Computed values

InZr$_{3}$, (0001) slab, t ≈ 10 Å, outermost In atoms replaced with Sn; r²SCAN; work function: 4.12 eV
YRuSi (P4/nmm); PET-OMAD-S (machine-learned potential) (remark: without LO-TO splitting); highest zone-center phonon frequency: 354 cm⁻¹
ordered Ga$_{0.2}$Al$_{0.8}$P$_{0.8}$Sb$_{0.2}$ (C2); v2-sregTM; mean electron effective mass: 0.38 electron masses
GeTe$_{2}$ (I$\bar{4}$2d), boron at the germanium position ($\mathrm{B_{Ge}}$), 1 out of 16; DFT-LDA (remark: doubtful: it includes the strain energy of another functional's geometry); substitution energy: 0.68 eV